## Lu2Ga2SiGe3O14 (C2/m)
SevenNet-0 (machine-learned potential) results
K0: 213 GPa